Calculations on a neutral nitrogen vacancy (next to 2 Al and 2 B) in GaAlB2N4 (Amm2, no. 38) (32-atom host supercell) with PBEsol yield a net spin moment of the cell of 1 μB and a largest spin moment on one atom of 0.076 μB.
With r2SCAN, we obtain for a neutral barium vacancy in BaEuSi4 (P-3m1, no. 164) (24-atom host supercell) (remark: doubtful) a net spin moment of the cell of 27.89 μB.
Calculations on aluminum replacing titanium in Na2TiMoO6 (R3, no. 146) (1 out of 4) with LDA+U (remark: doubtful) yield a net spin moment of the cell of 0.332 μB and a largest spin moment on one atom of 0.031 μB.
With PBE+D3(BJ), we obtain for a neutral Sb-on-Se antisite (6-fold site) in BiSb3Se2Te4 (Cm) (30-atom cell) (remark: doubtful) a net spin moment of the cell of 0.322 μB and a largest spin moment on one atom of 0.026 μB.